First-principles data

formula, symmetry, case, functional, longest O–neighbour distance in the first coordination sphere [Å], out-of-plane strain ε_⊥ for the (001) orientation [%]
LuScTa2O8, P2, +1.6% biaxial strain in the (001) plane, GGA-PBE, 2.310, -1.324